1. monoclinic hafnium(IV) oxide, interstitial H adjacent to In at the Hf position (H$_{i}$–In$_{Hf}$), charge -1, spin 1/2, about C1 symmetry, nucleus: Hf with 7 O at 2.04 to 2.26 Å, 5.65 Å from the atom with the most spin: HSE06 (remark: hardly checked against measurements for such a metal; this charge is never the stable one; the orbital term is left out, and may be large; the isotropic part lacks core polarization) isotropic ¹⁷⁷Hf hyperfine coupling a 16.5 MHz, axial ¹⁷⁷Hf hyperfine coupling b (A∥ = a + 2b) -0.40 MHz